| compound | symmetry | functional | result |
|---|---|---|---|
| Ti3CP | Cmcm | r2SCAN | interband imaginary permittivity ε″ at 0.5 eV 38; interband imaginary permittivity ε″ at 0.75 eV 36; interband imaginary permittivity ε″ at 1 eV 35; interband imaginary permittivity ε″ at 1.25 eV 31; interband imaginary permittivity ε″ at 1.5 eV 27; interband imaginary permittivity ε″ at 2 eV 19 |
| tetragonal BaCaMgAu2 | I-4m2 | r2SCAN | interband imaginary permittivity ε″ at 3 eV 2.1; interband imaginary permittivity ε″ at 5 eV 4.8 |
| trigonal Cu2MnSbO4 | P-3m1 | r2SCAN+U | interband imaginary permittivity ε″ at 3 eV 3.7; interband imaginary permittivity ε″ at 5 eV 6.2 |
| orthorhombic Rb3Au7 | Cmmm | r2SCAN | interband imaginary permittivity ε″ at 0.5 eV 24; interband imaginary permittivity ε″ at 0.75 eV 12; interband imaginary permittivity ε″ at 1 eV 11; interband imaginary permittivity ε″ at 1.25 eV 11; interband imaginary permittivity ε″ at 1.5 eV 7.8; interband imaginary permittivity ε″ at 2 eV 7.5 |
| monoclinic Ca2Rh3Si5 | C2/c | r2SCAN | interband imaginary permittivity ε″ at 0.5 eV 70; interband imaginary permittivity ε″ at 0.75 eV 46; interband imaginary permittivity ε″ at 1 eV 35; interband imaginary permittivity ε″ at 1.25 eV 27; interband imaginary permittivity ε″ at 1.5 eV 21; interband imaginary permittivity ε″ at 2 eV 15 |
| orthorhombic Y2PtSi3 | Imm2 | r2SCAN | interband imaginary permittivity ε″ at 3 eV 13; interband imaginary permittivity ε″ at 5 eV 9.5 |
| tetragonal Sc2ZrZn | P4/mmm | r2SCAN | interband imaginary permittivity ε″ at 3 eV 12; interband imaginary permittivity ε″ at 5 eV 5.4 |
| tetragonal Er5Au2Sb | I4/mcm | r2SCAN | interband imaginary permittivity ε″ at 0.5 eV 51; interband imaginary permittivity ε″ at 0.75 eV 39; interband imaginary permittivity ε″ at 1 eV 38; interband imaginary permittivity ε″ at 1.25 eV 31; interband imaginary permittivity ε″ at 1.5 eV 21; interband imaginary permittivity ε″ at 2 eV 13 |
| tetragonal ScSn2 | I4_1/amd | r2SCAN | interband imaginary permittivity ε″ at 3 eV 18; interband imaginary permittivity ε″ at 5 eV 9.7 |
| tetragonal CuAgZn6 | P4/mmm | r2SCAN | interband imaginary permittivity ε″ at 0.5 eV 41; interband imaginary permittivity ε″ at 0.75 eV 31; interband imaginary permittivity ε″ at 1 eV 15; interband imaginary permittivity ε″ at 1.25 eV 17; interband imaginary permittivity ε″ at 1.5 eV 29; interband imaginary permittivity ε″ at 2 eV 30 |
| Ta2PdS5 | C2/m | r2SCAN | interband imaginary permittivity ε″ at 0.5 eV 11; interband imaginary permittivity ε″ at 0.75 eV 21; interband imaginary permittivity ε″ at 1 eV 13; interband imaginary permittivity ε″ at 1.25 eV 6.4; interband imaginary permittivity ε″ at 1.5 eV 5.6; interband imaginary permittivity ε″ at 2 eV 4.9 |
| rhombohedral Y8As3Te4Se | R-3m | r2SCAN+rVV10 | interband imaginary permittivity ε″ at 3 eV 5.4; interband imaginary permittivity ε″ at 5 eV 9.7 |
| orthorhombic Ag5GaAl | Cmcm | r2SCAN | interband imaginary permittivity ε″ at 0.5 eV 75; interband imaginary permittivity ε″ at 0.75 eV 64; interband imaginary permittivity ε″ at 1 eV 51; interband imaginary permittivity ε″ at 1.25 eV 32; interband imaginary permittivity ε″ at 1.5 eV 25; interband imaginary permittivity ε″ at 2 eV 17 |
| ScMg2Ga3 | P4/mmm | r2SCAN | interband imaginary permittivity ε″ at 0.5 eV 85; interband imaginary permittivity ε″ at 0.75 eV 62; interband imaginary permittivity ε″ at 1 eV 56; interband imaginary permittivity ε″ at 1.25 eV 48; interband imaginary permittivity ε″ at 1.5 eV 33; interband imaginary permittivity ε″ at 2 eV 24 |
| Hf2Ni2Al | Cmmm | r2SCAN | interband imaginary permittivity ε″ at 3 eV 15; interband imaginary permittivity ε″ at 5 eV 8.9 |
| hexagonal YNiSb | P6_3mc | r2SCAN | interband imaginary permittivity ε″ at 0.5 eV 13; interband imaginary permittivity ε″ at 0.75 eV 12; interband imaginary permittivity ε″ at 1 eV 9.6; interband imaginary permittivity ε″ at 1.25 eV 9.8; interband imaginary permittivity ε″ at 1.5 eV 9.8; interband imaginary permittivity ε″ at 2 eV 32 |
| orthorhombic VNiRhIr | Pmmm | r2SCAN | interband imaginary permittivity ε″ at 0.5 eV 49; interband imaginary permittivity ε″ at 0.75 eV 64; interband imaginary permittivity ε″ at 1 eV 68; interband imaginary permittivity ε″ at 1.25 eV 65; interband imaginary permittivity ε″ at 1.5 eV 65; interband imaginary permittivity ε″ at 2 eV 54 |
| Ca3Ag2Ge3 | Cmcm | r2SCAN | interband imaginary permittivity ε″ at 0.5 eV 21; interband imaginary permittivity ε″ at 0.75 eV 25; interband imaginary permittivity ε″ at 1 eV 15; interband imaginary permittivity ε″ at 1.25 eV 10; interband imaginary permittivity ε″ at 1.5 eV 12; interband imaginary permittivity ε″ at 2 eV 18 |
| monoclinic KHf2S4 | P2/m | r2SCAN+rVV10 | interband imaginary permittivity ε″ at 0.5 eV 1.0; interband imaginary permittivity ε″ at 0.75 eV 0.19; interband imaginary permittivity ε″ at 1 eV 0.05; interband imaginary permittivity ε″ at 1.25 eV 0.01; interband imaginary permittivity ε″ at 1.5 eV 0.01; interband imaginary permittivity ε″ at 2 eV 0.05 |
| monoclinic CaPtSn2 | P2_1/m | r2SCAN | interband imaginary permittivity ε″ at 3 eV 11; interband imaginary permittivity ε″ at 5 eV 5.6 |
| tetragonal ordered Ba0.25Sr0.75Mg | P4/mmm | r2SCAN | interband imaginary permittivity ε″ at 3 eV 5.4; interband imaginary permittivity ε″ at 5 eV 1.6 |
| cubic VRuIrZn | F-43m | r2SCAN | interband imaginary permittivity ε″ at 3 eV 36; interband imaginary permittivity ε″ at 5 eV 9.5 |
| CaIrO3 | R-3c | r2SCAN | interband imaginary permittivity ε″ at 3 eV 7.2; interband imaginary permittivity ε″ at 5 eV 3.3 |
| ZnAu2SiTe4 | I-42m | r2SCAN+rVV10 | interband imaginary permittivity ε″ at 3 eV 11; interband imaginary permittivity ε″ at 5 eV 8.9 |